r²SCAN on r²SCAN+rVV10 geometries run on dehydrated amorphous SiO2 with strained, exposed Si sites and 1.4 free OH/nm², surface O atom (bonded to 2 Si, and to Al of the adsorbate; 0.6 Å below the adsorbate-free surface's top heavy atom) beside intact adsorbed AlMe2Cl, adsorbate coverage of 0.69 per nm² (remark: one small patch, and a learned potential made the glass; the surface is metastable, as it has a lower form; at best metastable, as a reacted form is lower) finished: O Bader charge (ground state) = -1.64 e, Bader atomic charge q(O) in the core-hole final state, hole charge counted = -0.96 e